Task: estimate the HSE06 on r2SCAN geometries result for an O atom (bonded to 3 Ga; 4.00 Å from the defect) at interstitial H (charge -1; as a hydroxyl; nearest metals Zn at 2.5 Å, Ga at 2.6 Å, Zn at 2.6 Å, Zn at 2.6 Å and Zn at 2.6 Å) in amorphous Ga-Zn-O with Ga:Zn = 1:1 (remark: such values missed their lab check; a learned potential made the glass; it may ionize in a larger cell; metals trap two of the electrons, and in HSE06 such forms are almost never as stable as charge +1; includes a lasting rearrangement of the glass).
Answer: ¹⁷O NMR quadrupolar coupling parameter C_Q 6.05 MHz

Task: estimate the HSE06 on r2SCAN geometries result for an O atom (bonded to 1 Ga and 2 Zn; 2.70 Å from the defect) at interstitial H (charge -1; as H on metal; nearest metals Zn at 1.7 Å, Zn at 2.0 Å, Zn at 2.2 Å, Zn at 3.0 Å and Ga at 3.2 Å) in amorphous Ga-Zn-O with Ga:Zn = 1:5 (remark: such values missed their lab check; a learned potential made the glass; usually not the lowest form at this charge).
Answer: ¹⁷O NMR quadrupolar coupling parameter C_Q 5.05 MHz

Q: What does HSE06 on r2SCAN geometries give for an O atom (bonded to 2 In and 1 Zn; 3.93 Å from the defect) at an O vacancy holding one H (charge +1; as H on metal; the missing O was bonded to 1 In, 2 Ga and 1 Zn; nearest metals Ga at 2.0 Å, Ga at 2.0 Å, Zn at 2.1 Å, In at 2.4 Å and Zn at 3.7 Å) in a-InGaZnO<sub>4</sub> at a low density of 5.24 g/cm³ (remark: such values missed their lab check; a learned potential made the glass; the structure isn't a minimum in HSE06)?
A: The ¹⁷O NMR quadrupolar coupling parameter C_Q is 5.98 MHz.

Task: estimate the LAK on r2SCAN geometries result for an O atom (bonded to 1 In and 2 Ga; 3.42 Å from the defect) at interstitial H (charge -1; as a hydroxyl; nearest metals Ga at 2.6 Å, Ga at 2.6 Å, In at 2.8 Å, Ga at 3.1 Å and Ga at 3.1 Å) in amorphous In-Ga-O with In:Ga = 1:5 (remark: such values missed their lab check; a learned potential made the glass; metals trap two of the electrons, and in HSE06 such forms are almost never as stable as charge +1).
Answer: ¹⁷O NMR quadrupolar coupling parameter C_Q 5.85 MHz

Task: estimate the HSE06 on r2SCAN geometries result for an O atom (bonded to 2 Ga and 1 Zn; 2.87 Å from the defect) at an O vacancy holding one H (charge +1; as H on metal; the missing O was bonded to 2 Ga and 1 Zn; nearest metals Ga at 1.8 Å, Ga at 2.1 Å, Ga at 3.2 Å, Zn at 3.4 Å and Zn at 3.4 Å) in non-crystalline In–Ga–Zn oxide with [In]:[Ga]:[Zn] = 1:1:2 (remark: such values missed their lab check; a learned potential made the glass; includes a lasting rearrangement of the glass).
Answer: ¹⁷O NMR quadrupolar coupling parameter C_Q -4.74 MHz

Task: estimate the LAK on r2SCAN geometries result for an O atom (bonded to 2 In and 1 Ga at 1.83 to 2.17 Å) in non-crystalline In–Ga–Zn oxide with [In]:[Ga]:[Zn] = 3:1:1 (melt-quench model no. 4, without defects) (remark: such values missed their lab check; a learned potential made the glass).
Answer: ¹⁷O NMR quadrupolar coupling parameter C_Q 3.27 MHz

Task: estimate the LAK on r2SCAN geometries result for an O atom (bonded to 3 In and 1 Ga; 3.48 Å from the defect) at interstitial H (charge -1; as a hydroxyl; nearest metals Ga at 2.6 Å, In at 2.6 Å, In at 2.6 Å, In at 2.7 Å and In at 3.2 Å) in amorphous In-Ga-O with In:Ga = 1:1 (remark: such values missed their lab check; a learned potential made the glass; it may ionize in a larger cell; metals trap two of the electrons, and in HSE06 such forms are almost never as stable as charge +1).
Answer: ¹⁷O NMR quadrupolar coupling parameter C_Q 2.77 MHz

Q: What does LAK on r2SCAN geometries give for an O atom (bonded to 2 In and 1 Zn at 1.93 to 2.10 Å) in amorphous In-Zn-O with In:Zn = 1:1 (melt-quench model no. 4, without defects) (remark: such values missed their lab check; a learned potential made the glass)?
A: The ¹⁷O NMR quadrupolar coupling parameter C_Q is 4.47 MHz.